Computed values

formula; space group; theory; share of S p in the states at the Fermi level [%]
1T-NbS2; P-3m1; r2SCAN; 24
Nb3S7; P-6, No. 174; r2SCAN; 60